Calculated properties

- Gd2RaSi3O10 in P21/m: r2SCAN meta-GGA mean Bader atomic volume of radium 28.4 Å^3, mean Bader atomic volume of gadolinium 14.9 Å^3, mean Bader atomic volume of silicon 2.8 Å^3, mean Bader atomic volume of oxygen 15.9 Å^3
- Pt6TaY in P4/mmm: r2SCAN meta-GGA ε_1 at 633 nm 23, ε″(633 nm) 29
- Cs2Pu2HfSe6 in C2/m: r2SCAN+rVV10 magnetic polarization J 0.31 T
- wurtzite GaN in P63mc: r2SCAN meta-GGA in-plane electron effective mass m*_ab 0.20 m0, electron mass parallel to the c-axis 0.18 m0 [experiment: electron mass 0.2 m_e (wurtzite, in the basal plane, reflectance spectrum), electron mass 0.2 m_e (along c)]
- SnCu2Te4 in I-42m: r2SCAN+rVV10 resistivity–mean free path product along the worst axis 21.7 ×10⁻¹⁶ Ω m²
- AcZrSbO6 in P-31c: r2SCAN shifted to the HSE06 gap energy at which direct absorption first reaches 1 per micrometre 5.69 eV, calculated absorption onset relative to the band gap 0.51 eV, energy at which direct absorption first reaches 10 per micrometre 5.98 eV, direct-transition absorption coefficient α(589 nm) 0.00 per μm, limiting efficiency of a 0.5-micrometre-thick solar cell based on the direct absorption spectrum 0.0 %
- cubic perovskite barium germanate in Pm-3m: r2SCAN meta-GGA shear modulus μ 123 GPa, Young's modulus 297 GPa, transverse contraction ratio 0.21, density 7.13 g/cm3, bulk modulus under hydrostatic loading 170 GPa, elastic anisotropy index Aᵁ 0.66 [experiment: BaGeO3 (hexagonal): density 4.73 g/cm³]
- Zr2HfB6 in P6/mmm: r2SCAN meta-GGA bulk modulus B 248 GPa
- Ta3C in Pmmn: r2SCAN meta-GGA ε_1 at 633 nm 5.4, ε″(633 nm) 24
- MnFe(PO4)2 in Pmn21: r2SCAN+U AFM–PM transition temperature T_N 58 K, mean-field transition temperature T_MF 140 K, Weiss temperature θ_W -150 K, magnon bandwidth W 19 meV, spin-wave velocity v_sw (maximum) 4.9 km/s, velocity of the slowest spin waves 2.2 km/s
- ZnAg2Ba5 in I4/mcm: r2SCAN meta-GGA local magnetic moment on Zn 0.26 Bohr magnetons
- Al4Zn2Zr3 in C2/m: r2SCAN meta-GGA Zr 4d PDOS at E_F (states/eV/Zr atom) 0.63, Zn 3d PDOS at E_F (states/eV/Zn atom) 0.013, Al 3p PDOS at E_F (states/eV/Al atom) 0.10
- TiCuLa2S5 in Cmc21: r2SCAN meta-GGA unsigned quadrupole coupling constant (QCC) of Ti 10.1 MHz, max. NQR freq. (Ti) 2.17 MHz
- SnGa3Ni4Sr2 in P-4m2: r2SCAN meta-GGA ε_1 at 633 nm -9.0, ε″(633 nm) 13
- TiNiK2Se4 in C2/c: r2SCAN+rVV10 formation enthalpy -1.14 eV atom⁻¹
- ZrSiAs in P4/nmm: r2SCAN meta-GGA Si–Si nearest-neighbor distance 2.56 Å, first-neighbor distance r(Zr–As) 2.74 Å